Simulation summary

B3LYP-D4/C-PCM run on the third transition state in the aqueous cleavage of the Si-H bond of Si(SiH3)(NH2)(OH)-H (a cluster model of silicon with nitrogen) by HF2⁻, 3 further explicit waters, etchant at 1 mol/L, associative path; at this point: Si-H breaks and H transfer finished: d(Si–H) for the bond to the leaving group = 1.762 Å, imaginary frequency (absolute value) = 423 cm⁻¹
B3LYP-D4/C-PCM run on first transition state in the aqueous cleavage of the Si-H bond of Si(SiH3)(CH3)(OH)-H (a cluster model of silicon with carbon) by OH⁻, 3 further explicit waters, etchant at 1 mol/L, associative path; at this point: Si-O forms finished: d(Si–H) for the bond to the leaving group = 1.518 Å, imaginary frequency (absolute value) = 135 cm⁻¹, r(Si–O, forming) = 2.385 Å, entering group–reaction centre–leaving group angle = 172 deg
ωB97X-D3(BJ) run on pre-reaction complex for MoO2Br2 + SiH(NH2)3 → MoH(O)(OSi(NH2)3)Br2 in the gas phase, singlet; second reactant: a molecular model of a hydride on nitride; surface modeled: silicon nitride finished: Si-H bond length (bond that breaks during the reaction) = 1.48 Å, Mayer bond order of the Si–H bond broken in the reaction = 0.97, r_Mo–H (bond formed during the reaction) = 3.68 Å, Mayer bond order of the Mo–H bond formed in the reaction = 0.00, r_Si–O (bond formed during the reaction) = 3.08 Å, Mayer bond order of the Si–O bond formed in the reaction = 0.00
PBE0-D3(BJ) run on gaseous SiH3(CH2tBu) finished: coordination bond length Si-H, central atom to ligand = 1.488 Å, coordination bond length Si-C, central atom to ligand = 1.881 Å, IAO partial charge of the central Si atom = 0.62 e, Bader charge of the central Si atom = 2.71 e
B3LYP-D4/C-PCM run on second transition state in the aqueous cleavage of the Si-H bond of SiH3-H by HF, 3 further explicit waters, etchant at 1 mol/L, associative path; at this point: Si-H breaks and H transfer finished: d(Si–H) for the bond to the leaving group = 1.722 Å, imaginary frequency (absolute value) = 889 cm⁻¹
ωB97X-D3(BJ) run on gaseous SiH(NMe2), name: (dimethylamido)hydridosilicon finished: distance from central Si to ligand H = 1.527 Å, distance between the silicon and nitrogen atoms = 1.707 Å, H–Si–N angle = 95 deg
ωB97X-D3(BJ) run on gaseous SiH2(OiPr)⁻, singlet, anion of: dihydrido(isopropoxo)silicon finished: distance from central Si to ligand H = 1.559 Å, distance between the silicon and oxygen atoms = 1.747 Å, θ_H-Si-H = 92 deg, smallest H–Si–O valence angle = 98 deg, widest angle at silicon between Si–H and Si–O bonds = 99 deg
B3LYP-D4/C-PCM run on the third transition state in the aqueous cleavage of the Si-H bond of Si(SiH3)(PH2)(OH)-H (a cluster model of silicon with phosphorus) by OH⁻, 3 further explicit waters, etchant at 1 mol/L, associative path; at this point: H transfer finished: d(Si–H) for the bond to the leaving group = 3.411 Å, imaginary frequency (absolute value) = 994 cm⁻¹
ωB97X-D3(BJ) run on gaseous SiH2F2, name: difluorosilane finished: distance from central Si to ligand H = 1.472 Å, distance from central Si to ligand F = 1.591 Å, θ_F-Si-F = 108 deg, smallest F–Si–H valence angle = 108 deg, widest angle at silicon between Si–F and Si–H bonds = 109 deg, θ_H-Si-H = 115 deg
ωB97X-D3(BJ) run on gas-phase reaction SiH(CH3)3 + HCl → SiCl(CH3)3 + H2 finished: Si–H interatomic distance for the bond that reacts in the first reactant = 1.49 Å, Mayer bond index for the Si-H bond that reacts in the first reactant = 0.94, net charge on the Si atom in reactant 1 by Hirshfeld partitioning = 0.36 e, length of the reacting H–Cl bond in the second reactant = 1.28 Å, Mayer's bond order for the reacting hydrogen-chlorine bond in the second-listed reactant = 0.99
ωB97X-D3(BJ) run on gaseous SiHClI⁺, singlet, cation of: chloroiodosilyl radical finished: distance between the silicon and hydrogen atoms = 1.465 Å, distance between the silicon and chlorine atoms = 1.955 Å, distance between the silicon and iodine atoms = 2.291 Å, Cl–Si–H angle = 116 deg, Cl–Si–I angle = 122 deg, H–Si–I angle = 122 deg
ωB97X-D3(BJ) run on the gas-phase ligand exchange SiHCl3 + SiH(CH3)3 → SiH2Cl2 + SiCl(CH3)3 finished: length of the newly formed Si–H bond in the first product = 1.47 Å, Mayer bond order (MBO) of the newly formed Si–H bond in the first product = 0.94, Hirshfeld charge of Si in the first product = 0.35 e, d(Si–Cl) of the new bond in the second product = 2.08 Å, MBO of the newly formed Si–Cl bond in product 2 = 1.09, Hirshfeld charge of the silicon atom in the second product = 0.39 e
ωB97X-D3(BJ) run on transition state for gas-phase ligand exchange between SiHCl3 and Al(C2H5)3 to give SiCl3CH2CH3 and AlH(C2H5)2, reaction path with spin multiplicity 1 finished: breaking silicon–hydrogen bond distance = 1.59 Å, Mayer bond order of the breaking Si–H bond = 0.54, breaking aluminum–carbon bond distance = 2.11 Å, Mayer bond order of the breaking Al–C bond = 0.49, length of the developing silicon–carbon bond = 2.15 Å, Mayer bond order of the forming Si-C bond = 0.64
ωB97X-D3(BJ) run on transition structure for the gas-phase insertion reaction between SiH(CH3)3 and SiH2 to give CH3Si(CH3)2SiH3, reaction path with spin multiplicity 1 finished: breaking silicon–hydrogen bond distance = 1.70 Å, Mayer bond order of the breaking Si–H bond = 0.41, forming Si–Si bond length = 2.46 Å, MBO(Si–Si) for the bond being formed = 0.66, length of the developing silicon–hydrogen bond = 1.64 Å, Mayer bond order of the forming Si-H bond = 0.53
ωB97X-D3(BJ) run on gaseous SiHF3⁻, doublet, anion of: trifluorosilane (remark: the ion is at best metastable) finished: distance between the silicon and hydrogen atoms = 1.508 Å, shortest central atom–ligand distance d(Si–F) = 1.653 Å, maximum centre-to-ligand Si–F distance = 1.707 Å, smallest F–Si–F bond angle = 94 deg, θ_max(F–Si–F) = 166 deg, smallest F–Si–H valence angle = 94 deg
ωB97X-D3(BJ) run on gaseous SiHMeCl, name: chlorohydrido(methyl)silicon finished: distance from central Si to ligand H = 1.489 Å, distance between the silicon and carbon atoms = 1.869 Å, distance between the silicon and chlorine atoms = 2.063 Å, C–Si–Cl angle = 109 deg, C–Si–H angle = 112 deg, Cl–Si–H angle = 107 deg
B3LYP-D4/C-PCM run on second transition state in the aqueous cleavage of the Si-H bond of SiH(SiH3)2-H (a cluster model of silicon) by HO2⁻ (keeping its O-O bond), 3 further explicit waters, etchant at 1 mol/L, associative path; at this point: Si-H breaks and H transfer finished: d(Si–H) for the bond to the leaving group = 1.979 Å, imaginary frequency (absolute value) = 998 cm⁻¹
ωB97X-D3(BJ) run on gaseous SiH2FI, name: fluoroiodosilane finished: distance from central Si to ligand H = 1.473 Å, distance between the silicon and fluorine atoms = 1.597 Å, distance between the silicon and iodine atoms = 2.405 Å, F–Si–H angle = 108 deg, F–Si–I angle = 109 deg, θ_H-Si-H = 113 deg
B3LYP-D4/C-PCM run on second transition state in the aqueous cleavage of the Si-H bond of Si(OSiH3)3-H (a cluster model of silicon's native oxide) by two HF, 3 further explicit waters, etchant at 1 mol/L, its parts already together, associative path; at this point: Si-H breaks and 2 H transfers finished: d(Si–H) for the bond to the leaving group = 1.706 Å, imaginary frequency (absolute value) = 586 cm⁻¹
B3LYP-D4/C-PCM run on third transition state in the aqueous cleavage of the Si-H bond of Si(OH)F2-H by OH⁻, 3 further explicit waters, etchant at 1 mol/L, associative path; at this point: 2 H transfers finished: d(Si–H) for the bond to the leaving group = 4.381 Å, imaginary frequency (absolute value) = 1333 cm⁻¹
ωB97X-D3(BJ) run on gaseous SiHI2, name: diiodosilyl radical finished: distance between the silicon and hydrogen atoms = 1.485 Å, distance from central Si to ligand I = 2.410 Å, H–Si–I angle = 108 deg, θ_I-Si-I = 112 deg
B3LYP-D4/C-PCM run on second transition state in the aqueous cleavage of the Si-H bond of SiH2(GeH3)-H (a cluster model of SiGe) by F⁻, 3 further explicit waters, etchant at 1 mol/L, associative path; at this point: Si-H breaks and H transfer finished: d(Si–H) for the bond to the leaving group = 2.033 Å, imaginary frequency (absolute value) = 542 cm⁻¹
ωB97X-D3(BJ) run on the reactant complex of the gas-phase ligand exchange SiH3N(CH3)2 + Al(N(CH3)2)3 → SiH2(N(CH3)2)2 + AlH(N(CH3)2)2, singlet finished: Si-H bond length (bond that breaks during the reaction) = 1.49 Å, Mayer bond order of the Si–H bond broken in the reaction = 0.93, Al-N bond length (bond that breaks during the reaction) = 1.90 Å, Mayer bond order of the Al–N bond broken in the reaction = 0.75, r_Si–N (bond formed during the reaction) = 2.17 Å, Mayer bond order of the Si–N bond formed in the reaction = 0.43
B3LYP-D4/C-PCM run on intermediate in the aqueous cleavage of the Si-H bond of Si(GeH3)2F-H (a cluster model of SiGe) by HF, 3 further explicit waters, etchant at 1 mol/L, associative path; at this point: adduct finished: d(Si–H) for the bond to the leaving group = 1.484 Å
B3LYP-D4/C-PCM run on the second transition state in the aqueous cleavage of the Si-H bond of Si(SiH3)3-H (a cluster model of silicon) by water (helped by ethylenediamine), 3 further explicit waters, etchant at 1 mol/L, associative path; at this point: Si-H breaks and H transfer finished: d(Si–H) for the bond to the leaving group = 2.030 Å, imaginary frequency (absolute value) = 1210 cm⁻¹
B3LYP-D4/C-PCM run on first transition state in the aqueous cleavage of the Si-H bond of SiH(SiH3)2-H (a cluster model of silicon) by two HF, 3 further explicit waters, etchant at 1 mol/L, its parts already together, associative path; at this point: Si-F forms and 4 H transfers finished: d(Si–H) for the bond to the leaving group = 1.612 Å, imaginary frequency (absolute value) = 305 cm⁻¹, r(Si–F, forming) = 1.881 Å, entering group–reaction centre–leaving group angle = 179 deg
B3LYP-D4/C-PCM run on the first transition state in the aqueous cleavage of the Si-H bond of SiHF2-H by HF, 3 further explicit waters, etchant at 1 mol/L, associative path; at this point: Si-F forms and 2 H transfers finished: d(Si–H) for the bond to the leaving group = 1.463 Å, imaginary frequency (absolute value) = 100 cm⁻¹, r(Si–F, forming) = 2.461 Å, entering group–reaction centre–leaving group angle = 75 deg
B3LYP-D4/C-PCM run on first transition state in the aqueous oxidation of the Si-H bond of Si(SiH3)(OH)2-H (a cluster model of silicon) by peracetic acid, 3 further explicit waters, etchant at 1 mol/L, multistep oxidation; at this point: Si-O forms and 3 H transfers finished: d(Si–H) for the bond to the leaving group = 1.492 Å, imaginary frequency (absolute value) = 533 cm⁻¹, r(Si–O, forming) = 2.014 Å, entering group–reaction centre–leaving group angle = 75 deg
ωB97X-D3(BJ) run on gaseous SiHBr2, name: dibromosilyl radical finished: distance between the silicon and hydrogen atoms = 1.485 Å, distance from central Si to ligand Br = 2.205 Å, θ_Br-Si-Br = 110 deg, Br–Si–H angle = 108 deg
B3LYP-D4/C-PCM run on intermediate in the aqueous cleavage of the Si-H bond of Si(GeH3)2(SiH3)-H (a cluster model of SiGe) by water, 3 further explicit waters, in pure water, associative path; at this point: adduct finished: d(Si–H) for the bond to the leaving group = 1.491 Å, internuclear separation R(Si–O) of the new bond = 1.842 Å, bond angle between the newly attached and departing groups = 93 deg
B3LYP-D4/C-PCM run on fourth transition state in the aqueous cleavage of the Si-H bond of Si(GeH3)F2-H (a cluster model of SiGe) by F⁻, 3 further explicit waters, etchant at 1 mol/L, associative path; at this point: Si-H breaks and 3 H transfers finished: d(Si–H) for the bond to the leaving group = 1.646 Å, imaginary frequency (absolute value) = 737 cm⁻¹
ωB97X-D3(BJ) run on activated complex in the gas-phase protolytic reaction between SiH2Cl2 and H2O2 that yields SiHCl2OOH and H2, reaction path with spin multiplicity 1 finished: breaking silicon–hydrogen bond distance = 1.71 Å, Mayer bond order of the breaking Si–H bond = 0.56, breaking hydrogen–oxygen bond distance = 1.14 Å, Mayer bond order of the breaking H–O bond = 0.52, length of the developing silicon–oxygen bond = 1.81 Å, Mayer bond order of the forming Si-O bond = 0.82